Computed values

crystal	space group	system	functional	remark	conduction band minimum below the vacuum level [eV]	measured
AgNO2 (silver nitrite)	#44	atomically thin sheet, 1 layer	rVV10	-	5.33	-
4H-silicon carbide	-	(10-10) surface, 5.4 Å film, hydrogen-capped	HSE06 hybrid DFT	-	1.53	-
alpha-cristobalite SiO2	P41212	(001) surface, 8.5 Å film	HSE06@PBE	-	3.59	SiO2 (phase not stated): electron affinity = 0.9 eV
MoSeTe	#156	atomically thin sheet, 2 layers	rVV10	doubtful	4.93	-
PbZnSSe	P3m1	(11-20) surface, 7.9 Å film	HSE06 hybrid DFT	doubtful: the cells may differ in a second way, such as a distortion that only some of them made, so their differences needn't come from the stated change	3.59	-
Al3As2Sb	P3m1	(11-20) surface, 8.3 Å film	HSE06@PBE	-	3.98	-
scandium gallium nitride Sc2GaN3	#36	(100) surface, 16.1 Å film	r2SCAN meta-GGA	-	1.67	-
Si2CO2	I-4m2	sheet, 3 layers	revPBE+D3(BJ)	-	4.34	-